Calculated properties

Task: estimate the RPBE result for trigonal La3TiAl2O9 (P-3m1, no. 164).
Answer: magnetization M 0.06 μB per atom

Q: What does PBE give for the (101) surface of tetragonal CsMn2P2 (I4/mmm, no. 139) (11.1 Å thick film)?
A: The magnetization M is 0.91 μB per atom.

Task: estimate the revPBE result for TiCoGe (P-62m).
Answer: magnetization M 0.09 μB per atom

Task: estimate the LDA result for the (111) surface of Co (Fm-3m) (12.2 Å film).
Answer: magnetization M 1.64 μB per atom